Calculated properties

We ran GGA-PBEsol on Cd2Hg2Mg5Se10Zn in Pm, #6 (remark: doubtful) and found that its extinction coefficient at 589 nm is 0.280.